First-principles data

When MnCo (Pm$\bar{3}$m) ((110) plane strained biaxially by +3.6%) is calculated with MEAM (force field), the elastic strain energy is 22.00 meV/atom and the average in-plane stress (tensile positive) is 7.994 GPa.

We ran DFT (PBEsol) on Mg$_3$Hf$_2$TiIr$_3$Al$_3$ (Imm2) ((001) plane strained biaxially by +1.5%) and found that its elastic strain energy is 3.459 meV/atom and its average in-plane stress (tensile positive) is 2.357 GPa.

We ran DFT-LDA on ordered Ba$_{0.5}$Ca$_{0.5}$As (P$\bar{6}$m2) (-1% [1$\bar{1}$00] uniaxial strain) and found that its elastic strain energy is 0.528 meV/atom and its uniaxial stress σ (positive in tension) is -0.571 GPa.

We ran PET-OMAD-S (machine-learned potential) on 211 MAX phase Ta$_2$AlC ((10$\bar{1}$0) in-plane biaxial strain of +2.4%, no out-of-plane cell relaxation) and found that its elastic strain energy is 21.60 meV/atom and its average in-plane stress (tensile positive) is 9.617 GPa.

When ordered Ba$_{0.25}$Sr$_{0.5}$Ca$_{0.25}$Te (P2/m) ((100) in-plane biaxial strain of +1%, no out-of-plane cell relaxation) is calculated with DFT (PBEsol), the elastic strain energy is 1.797 meV/atom and the average in-plane stress (tensile positive) is 0.776 GPa.

When double perovskite LiLa$_2$NbO$_6$ ((001) in-plane biaxial strain of +1%, no out-of-plane cell relaxation) is calculated with DFT (r2SCAN), the elastic strain energy is 1.827 meV/atom and the average in-plane stress (tensile positive) is 2.224 GPa.

We ran rigid-ion Morse (force field) on cubic CaSiO3 perovskite (Pm-3m) (+4.5% biaxial strain in the (110) plane, other dimensions held) and found that its elastic strain energy is 62.26 meV/atom and its average in-plane stress (tensile positive) is 20.62 GPa.

When silicon(IV) oxide (P2$_1$/c) ((001) plane strained biaxially by -0.8%) is calculated with PET-OMAD-S (machine-learned potential), the elastic strain energy is 0.238 meV/atom and the average in-plane stress (tensile positive) is -0.249 GPa.

When ordered Mg$_{0.5}$Cd$_{0.5}$S$_{0.5}$Te$_{0.5}$ (P3m1) (-0.5% [0001] uniaxial strain) is calculated with DFT (r2SCAN), the elastic strain energy is 0.129 meV/atom and the uniaxial stress σ (positive in tension) is -0.285 GPa.

We ran DFT (r2SCAN) on Pb$_2$SnSTe$_2$ (P3m1) ((0001) plane strained biaxially by +0.8%) and found that its elastic strain energy is 0.834 meV/atom and its average in-plane stress (tensile positive) is 0.532 GPa.

We ran DFT (PBEsol) on Ga$_2$AlP$_2$As (I$\bar{4}$m2) ((001) plane strained biaxially by -0.75%) and found that its elastic strain energy is 1.084 meV/atom and its average in-plane stress (tensile positive) is -0.978 GPa.

We ran DFT (r2SCAN) on SrOs$_2$O$_6$ (P$\bar{3}$1m) ((0001) plane strained biaxially by +0.5%) and found that its elastic strain energy is 0.619 meV/atom and its average in-plane stress (tensile positive) is 1.373 GPa.

We ran DFT (PBEsol) on ordered Sn$_{0.25}$Si$_{0.75}$ (Imm2) (uniaxially strained by +1.6% along [001], zero transverse strain) and found that its elastic strain energy is 2.560 meV/atom and its uniaxial stress σ (positive in tension) is 2.197 GPa.

We ran DFT (r2SCAN) on SrNiF$_6$ (R$\bar{3}$m) ((11$\bar{2}$0) plane strained biaxially by -3%) and found that its elastic strain energy is 10.07 meV/atom and its average in-plane stress (tensile positive) is -4.849 GPa.

We ran PET-OMAD-S (machine-learned potential) on Cs$_2$RbTlCl$_4$ (I4/mmm) (-2% [001] uniaxial strain) and found that its elastic strain energy is 1.873 meV/atom and its uniaxial stress σ (positive in tension) is -0.836 GPa.

We ran PET-MAD-S 1.6 (machine-learned potential) on ordered Ba$_{0.5}$Sr$_{0.5}$CuSF (P4mm) (+3.6% [110]/[001] shear strain) and found that its elastic strain energy is 2.608 meV/atom and its shear stress is 1.330 GPa.